Simulation summary

hexagonal La₂Cu₂GeSn in P6̄m2, neutral missing La atom, 24-atom cell, from the pure elements by PET-OMAD-S (machine-learned potential) → E_form 2.98 eV
tetragonal intermetallic ScAu₄Zn₃ in P4/mmm, neutral antisite Sc on the Zn sublattice (site 1 of 3), 32-atom cell, from the pure elements by r²SCAN → E_form -0.36 eV
monoclinic MoVS₂Se₂ in Pm, neutral missing Se atom (site 3 of 4), 24-atom cell, from the pure elements by r²SCAN (remark: doubtful: it includes the strain energy of another functional's geometry) → E_form 1.93 eV
TaMoCN in P3m1, neutral N interstitial, 32-atom cell, from the pure elements by PET-OMAD-S (machine-learned potential) → E_form 3.58 eV
orthorhombic magnesium cadmium tin oxide (MgCd₂SnO₄) in Amm2, neutral antisite Mg on the Cd sublattice, 32-atom cell, from the pure elements by HSE06+D3(BJ) (remark: doubtful: it includes the strain energy of another functional's geometry) → E_form -3.07 eV
V6AlSn in Pm-3, neutral Al vacancy, 32-atom cell, from the pure elements by HSE06 (remark: doubtful: it includes the strain energy of another functional's geometry) → E_form 3.94 eV
In4Ga4As7Sb in Pm, neutral In vacancy (site 4 of 4), 32-atom cell, from the pure elements by PET-OMat-S (machine-learned potential) → E_form 2.85 eV
rhombohedral palladium selenide (Pd₃Se₂) in R32, neutral Se interstitial, 45-atom cell, Pd-rich by r2SCAN+SOC (remark: doubtful: it includes the strain energy of another functional's geometry) → E_form 2.74 eV
orthorhombic yttrium silver zirconium sulfide (YAgZrS₄) in Imma, neutral missing Y atom, 28-atom cell, from the pure elements by PBEsol → E_form 8.44 eV
Cd2HgZn3Se6 in P3m1, neutral H interstitial, 36-atom cell, from the pure elements by HSE06 (remark: doubtful: it includes the strain energy of another functional's geometry) → E_form 2.33 eV
monoclinic lanthanum yttrium scandium oxide (La₂Y₂Sc₂O₉) in Cm, neutral antisite Y on the La sublattice (site 1 of 2), 30-atom cell, from the pure elements by r²SCAN → E_form -0.43 eV
tetragonal barium titanium oxide (Ba₃Ti₂O₆) in I4/mmm, neutral missing Ba atom (9-fold site), 44-atom cell, from the pure elements by r2SCAN+rVV10 → E_form 2.17 eV
trigonal hafnium zirconium platinum telluride (HfZr₂PtTe₈) in P3m1, neutral missing Zr atom (site 1 of 2), 36-atom cell, from the pure elements by r2SCAN+D3(BJ) → E_form 5.08 eV
tetragonal intermetallic Mg₅AgIn₄ in P4/mmm, neutral missing Ag atom, 40-atom cell, from the pure elements by r²SCAN → E_form 0.64 eV
monoclinic intermetallic Fe₅Co₃Pt₈ in Pm, neutral missing Pt atom (site 6 of 8), 32-atom cell, from the pure elements by r²SCAN → E_form 2.38 eV
monoclinic MgZr₃Pt₂PdAl₂ in Cm, neutral antisite Al on the Pt sublattice, 27-atom cell, from the pure elements by r2SCAN+SOC (remark: doubtful: it includes the strain energy of another functional's geometry) → E_form 1.81 eV
W2MnB2 in P4/mbm, neutral H interstitial, 30-atom cell, from the pure elements by PBEsol (remark: not the ground state) → E_form 0.34 eV
trigonal intermetallic Au₃Cu₅Sn₈ in P3̄m1, neutral missing Sn atom (site 4 of 4), 48-atom cell, from the pure elements by HSE06 (remark: doubtful: it includes the strain energy of another functional's geometry) → E_form 1.13 eV
tetragonal BaZn₂GeSi in I4mm, neutral missing Ge atom, 25-atom cell, from the pure elements by TM (remark: doubtful: it includes the strain energy of another functional's geometry) → E_form 1.98 eV
monoclinic intermetallic Co₄PtNiAl₂ in C2/m, neutral missing Co atom (next to 4 Al, 4 Co, 3 Ni and 1 Pt), 32-atom cell, from the pure elements by HSE06 (remark: doubtful: it includes the strain energy of another functional's geometry) → E_form 1.08 eV
monoclinic magnesium cadmium zinc telluride (Mg₂Cd₂ZnTe₅) in Cm, neutral antisite Mg on the Zn sublattice, 40-atom cell, from the pure elements by SevenNet-l3i5 (machine-learned potential) → E_form -0.88 eV
tetragonal intermetallic MnAgAl₂ in P4/mmm, neutral missing Mn atom, 32-atom cell, from the pure elements by SevenNet-0 (machine-learned potential) → E_form 0.90 eV
tetragonal platinum lead silicide (Pt₅PbSi) in P4/mmm, neutral Pb interstitial, 28-atom cell, from the pure elements by TM (remark: doubtful: it includes the strain energy of another functional's geometry) → E_form 3.47 eV
orthorhombic molybdenum iridium boride (Mo₂Ir₃B₅) in Imm2, neutral C interstitial, 50-atom cell, from the pure elements by r2SCAN+SOC (remark: doubtful: it includes the strain energy of another functional's geometry) → E_form 3.49 eV